Calculated properties

compound	symmetry	method	remark	result
EuIr4In2Ge4	I-42m	r2SCAN	-	magnetic moment 0.00 μB per atom
Er5(BO3)2F9	C2/c	r2SCAN	4f levels left out	slope of Eg versus pressure 65.0 meV/GPa; theoretical dE_g/d ln V -8.61 eV; theoretical derivative of the smallest direct gap with respect to ln V -8.60 eV; hydrostatic bulk modulus 133 GPa
Ca2Ir2In3Ge	Cm	r2SCAN	-	second-order elastic constant C46 3.5 GPa
NaBaBiZrO6	F-43m	r2SCAN	-	theoretical smallest direct band-gap energy Eg,dir 2.00 eV; theoretical band-gap energy (incl. SOC) 2.02 eV
Zr4SnSbN2	P-6m2	r2SCAN	-	mean imaginary part of the interband dielectric function from 800 to 2500 nm 35
kermesite (Sb2OS2)	P-1	r²SCAN+rVV10	-	electron effective mass m* 0.52 mₑ
Ti5Ir3	P4/mmm	r2SCAN	-	CIELAB lightness 80; CIE a* -2; b* (CIELAB color) 4; CIE 1976 a,b chroma 4
YRh2Pd3	Cmmm	r2SCAN	-	reflectance at 450 nm 61 %; reflectance at 550 nm 64 %; reflectance at 633 nm 66 %; reflectance at 650 nm 66 %
Ce2Ni3ZnSi4	P-4m2	r2SCAN	-	average Ce Bader charge 1.51 e; average Ni Bader charge -0.74 e; average Zn Bader charge -0.03 e; average Si Bader charge -0.20 e
LuCuW2O8	P2/c	r2SCAN	-	second-order elastic constant C11 248 GPa; second-order elastic constant C12 81.7 GPa; second-order elastic constant C13 112 GPa; second-order elastic constant C22 138 GPa; second-order elastic constant C23 82.0 GPa; second-order elastic constant C33 207 GPa
Ca3Cu2Ga4	C2/m	r2SCAN	-	DOS at the Fermi level 0.48 per eV per atom
Mg2TcGa3	R-3m	r2SCAN	-	DOS at the Fermi level 0.33 per eV per atom
FePtAu2	P4mm	r2SCAN	-	magnetisation μ0M 0.66 T; spin polarization at EF -46 %
La4AgGa3	P4/mmm	r2SCAN	-	La 5d orbital occupancy per atom 2.1; occupied La 5d band centre relative to EF -1.85 eV; La 4f orbital occupancy per atom 0.2; occupied La 4f band centre relative to EF -1.07 eV; Ag 4d orbital occupancy per atom 9.8; occupied Ag 4d band centre relative to EF -4.95 eV
Na2Tl(CO3)(PO4)	P21/m	r²SCAN + spin-orbit coupling	-	SOC-induced valence-band spin splitting 0.00 meV; linear spin-splitting coefficient for holes 0.00 eV Å; spin-orbit-induced spin splitting in the conduction band 0.00 meV; conduction-band spin-splitting coefficient α 0.00 eV Å
La7Sn	Fm-3m	r2SCAN	-	La–La nearest-neighbor distance 3.63 Å; shortest La–Sn bond length 3.63 Å
Y2Sc5Zr	Pbam	r2SCAN	-	resistivity–mean free path product along the worst axis 36.3 ×10⁻¹⁶ Ω m²
Nb3CrB7	Cmcm	r2SCAN	-	Nb 4d orbital occupancy per atom 4.1; occupied Nb 4d band centre relative to EF -4.07 eV; Cr 3d orbital occupancy per atom 5.2; occupied Cr 3d band centre relative to EF -3.04 eV; B 2p orbital occupancy per atom 2.5; occupied B 2p band centre relative to EF -5.84 eV
DyPt2Si2	P4/nmm	r2SCAN	-	shear modulus μ 38.6 GPa; modulus of elasticity 108 GPa; Poisson's ratio 0.39; volumetric mass density 11.8 g cm⁻³; hydrostatic bulk modulus 168 GPa; universal elastic anisotropy (AU) 4.5
Ca2Ir2Cu	Immm	r2SCAN	-	Ir–Ir nearest-neighbor distance 2.45 Å; shortest Ir–Cu bond length 2.57 Å; shortest Ca–Ir bond length 3.04 Å
Sc5PdGa2	I4/mcm	r2SCAN	-	optical dielectric constant (real part, 633 nm) -5.5; imaginary relative permittivity (2nk) at 633 nm 14
Rb2Mg2O3	P21/c	r2SCAN	-	volume per atom 16.1 A^3/atom
Sc3Ga2Al	Cmmm	r2SCAN	-	volume per atom 18.8 A^3/atom
TlAgZnF6	P-31c	r2SCAN	-	shortest Zn–F bond length 2.04 Å; shortest Tl–F bond length 2.18 Å; shortest Ag–F bond length 2.45 Å
Ti7Zn2In3	Fmmm	r2SCAN	metallic, and in good metals electrons carry most of the heat	bulk modulus divided by modulus of rigidity 2.17; longitudinal wave speed cL 5.12 km/s; shear wave velocity 2.74 km/s; average acoustic velocity 3.06 km/s; Debye temperature θD 348 K; minimal lattice thermal conductivity (k_min) 0.86 W m⁻¹ K⁻¹
YInSn2	P4/mmm	r2SCAN	-	Sn 5s orbital occupancy per atom 1.5; occupied Sn 5s band centre relative to EF -7.18 eV; Sn 5p orbital occupancy per atom 2.5; occupied Sn 5p band centre relative to EF -3.15 eV
Cs3Tm3PuS8	R-3m	r²SCAN+rVV10	-	effective mass of electrons in the (001) plane 6.5 mₑ
Mg2Pd3Pt4	C2/m	r2SCAN	-	imaginary dielectric function ε2 (interband only) at 3 eV 13; imaginary dielectric function ε2 (interband only) at 5 eV 4.8
CH3NH3InI3	Pm	r²SCAN+rVV10	-	N 2p orbital occupancy per atom 3.6; occupied N 2p band centre relative to EF -10.01 eV; H 1s orbital occupancy per atom 0.5; occupied H 1s band centre relative to EF -7.86 eV; In 5s orbital occupancy per atom 1.4; occupied In 5s band centre relative to EF -4.78 eV
Ca3RhGa3	C2/m	r2SCAN	-	unscreened intraband plasma energy 2.83 eV; lowest unscreened intraband plasma energy over electric-field directions 1.87 eV; lowest plasmon energy 12.50 eV; −ε1/ε2 at 633 nm 0.32; total solar absorptance of an opaque surface 42 %; luminous transmittance T_lum for a 10 nm thin film 32 %
Ti3Co2Pt	P4/mmm	r2SCAN	-	Ti 3d orbital occupancy per atom 2.9; occupied Ti 3d band centre relative to EF -2.35 eV; Co 3d orbital occupancy per atom 7.7; occupied Co 3d band centre relative to EF -2.70 eV; Pt 5d orbital occupancy per atom 8.9; occupied Pt 5d band centre relative to EF -4.55 eV
SnMoF6	P-1	r²SCAN+U	-	F 2p orbital occupancy per atom 5.6; fluorine 2p band centre (filled states only, valence band top at zero) -4.48 eV